Computed values

Compound; System; Method; Remark; Mean ICOHP before surface modification of the Si–Ni and Si–Si backbonds that stay unbroken (surface Si that binds 1 of the added Cl atoms) [eV]; Mean back-bond ICOHP after the modification step for surface silicon bearing 1 added Cl (intact bonds to nickel and silicon only) [eV]
initially bare NiSi(010), in the setting Pnma, whose b is the shortest axis, after adsorbing 10.6 Cl per nm²; 1.13 nm² cell; r²SCAN+rVV10; "a rebuilt layer, which a real surface needn't reach; from a provisional projection; the starting surface has a lower form"; -2.22; -2.31